Formula	System	Method	Remark	Electron ionization (EI) cross-section peak energy [eV]
gaseous AlMe(NiPr2)	name: (diisopropylamido)(methyl)aluminium	binary-encounter-Bethe (BEB) theory on G0W0 levels//ωB97X-D3(BJ)	not checked against measurements	69
gaseous Zn(NMe2)	name: (dimethylamido)zinc	binary-encounter-Bethe (BEB) theory on G0W0 levels//ωB97X-D3(BJ)	not checked against measurements	78
gaseous AlMe(O2CH)	name: (formato)(methyl)aluminium	binary-encounter-Bethe (BEB) theory on G0W0 levels//ωB97X-D3(BJ)	not checked against measurements	76
gaseous SbCl3(NHMe2)	name: trichloro(dimethylamine)antimony	binary-encounter-Bethe (BEB) theory on G0W0 levels//ωB97X-D3(BJ)	not checked against measurements	68
gaseous InCp3	name: tris(cyclopentadienyl)indium	binary-encounter-Bethe (BEB) theory on G0W0 levels//ωB97X-D3(BJ)	not checked against measurements	70
gaseous InMe3(NHMe2)	name: (dimethylamine)trimethylindium	binary-encounter-Bethe (BEB) theory on G0W0 levels//ωB97X-D3(BJ)	not checked against measurements	72
gaseous AlEt3	name: triethylaluminium	binary-encounter-Bethe (BEB) theory on G0W0 levels//ωB97X-D3(BJ)	not checked against measurements	68
gaseous GaBr3(SMe2)	name: tribromo(dimethyl sulfide)gallium	binary-encounter-Bethe (BEB) theory on G0W0 levels//ωB97X-D3(BJ)	not checked against measurements	65
gaseous Me2O	name: dimethyl ether	binary-encounter-Bethe (BEB) theory on G0W0 levels//ωB97X-D3(BJ)	not checked against measurements	81
gaseous MgEt(NH2)	name: amido(ethyl)magnesium	binary-encounter-Bethe (BEB) theory on G0W0 levels//ωB97X-D3(BJ)	not checked against measurements	66
gaseous BPhCl2	name: dichloro(phenyl)borane	binary-encounter-Bethe (BEB) theory on Hartree-Fock orbitals with an ωB97M-V threshold	not checked against measurements	74
gaseous Ga(OAc)	name: (acetato)gallium	binary-encounter-Bethe (BEB) theory on G0W0 levels//ωB97X-D3(BJ)	not checked against measurements	84
gaseous SiH2Me	name: dihydrido(methyl)silicon	binary-encounter-Bethe (BEB) theory on G0W0 levels//ωB97X-D3(BJ)	not checked against measurements	62
gaseous tBuBr	name: tert-butyl bromide	binary-encounter-Bethe (BEB) theory on G0W0 levels//ωB97X-D3(BJ)	not checked against measurements	69
gaseous S2F2	name: disulfur difluoride	binary-encounter-Bethe (BEB) theory on G0W0 levels//ωB97X-D3(BJ)	not checked against measurements	88
gaseous InMe(OH)2	name: dihydroxo(methyl)indium	binary-encounter-Bethe (BEB) theory on G0W0 levels//ωB97X-D3(BJ)	not checked against measurements	86